an O vacancy with added Se near the interface of amorphous SiO2 on amorphous InGaZnO4, 0.8 Å into the amorphous InGaZnO4 from interface 1 by r²SCAN (remark: one site in one model; a lower structure may be missing; not checked against measurements) → passivation reaction energy (negative if exothermic) exchanging atoms with trigonal Se (Fermi level at mid-gap of amorphous InGaZnO4) 0.86 eV, ΔE_rxn for passivation from H₂Se releasing H₂ (exothermic negative), at mid-gap EF of amorphous InGaZnO₄ 0.70 eV